Calculated properties

Within N12-SX, NbRbCl6(11-20) surface [R-3, #148] (4.7 Å thick film) is found to have an electron affinity (EA) of 4.6 eV. Within SevenNet-0 (machine-learned potential), Al4NiPt2(10-10) surface [R-3m, #166] (6.0 Å thick film) is found to have a surface energy σ of 1.3 J/m^2. Within r2SCAN, TaTi3Cu3 [P6mm] is found to have a bulk elastic modulus of 151 GPa. A Fe-for-Pt substitution in PtBa3O4 [I4/mmm, #139] (1/4 substitution) was studied in HSE06, where its calculated energy gap between occupied and unoccupied states equals 1.874 eV, its cell spin magnetic moment equals 2 Bohr magnetons and its largest local magnetic moment (spin contribution) equals 2.128 Bohr magnetons.